{"compound": "MgTc", "space_group": "No. 129", "method": "r2SCAN+rVV10, from the Fermi surface", "mean plasma frequency [eV]": 4.30}
{"compound": "Cu2HfIn", "space_group": "No. 225", "method": "r2SCAN, from the Fermi surface", "mean plasma frequency [eV]": 5.65}
{"compound": "MoNi3", "space_group": "No. 59", "method": "r2SCAN, from the Fermi surface", "mean plasma frequency [eV]": 3.90}
{"compound": "Li5ZnTl", "space_group": "No. 160", "method": "r2SCAN, from the Fermi surface", "mean plasma frequency [eV]": 6.03}
{"compound": "Ba4PbBi3O12", "space_group": "C2/m", "method": "r2SCAN, from the Fermi surface", "mean plasma frequency [eV]": 2.36}
{"compound": "Ta8Co", "space_group": "I4/mmm", "method": "r2SCAN+rVV10, from the Fermi surface", "mean plasma frequency [eV]": 5.00}
{"compound": "Hf8C5", "space_group": "R-3m", "method": "r2SCAN, from the Fermi surface", "mean plasma frequency [eV]": 2.34}
{"compound": "Nb2Se3", "space_group": "No. 11", "method": "r2SCAN+rVV10, from the Fermi surface", "mean plasma frequency [eV]": 1.81}